With r2SCAN, we obtain for a Zn atom (bonded to 4 O; 3.23 Å from the defect) at interstitial H (charge -1; as H on metal; nearest metals Zn at 1.7 Å, Zn at 1.9 Å, In at 2.2 Å, Ga at 2.7 Å and Ga at 3.1 Å) in a-InGaZnO4 obtained at a quenching rate of 3 K ps⁻¹ (remark: not checked against measurements; a learned potential made the glass; usually not the lowest form at this charge; includes a lasting rearrangement of the glass; without the cell's charged background, about 0.2 eV higher per unit of positive charge; with the core hole its sign may differ) an initial-state Zn 1s binding-energy shift (relative to its element's mean in the defect-free film) of -0.54 eV and an initial-state Zn 1s binding-energy shift (relative to the same atom without the defect) of 0.09 eV.